## melt-quenched amorphous InGaZnO<sub>4</sub> (quench rate 270 K/ps), Zn atom (bonded to 4 O at 1.90 to 2.12 Å), melt-quench model no. 6, without defects
r2SCAN meta-GGA results
remark: such values missed their lab check; a learned potential made the glass; the sign means little, as η is near 1
⁶⁷Zn quadrupolar coupling constant C_Q: 24.6 MHz
quadrupole asymmetry parameter η: 0.94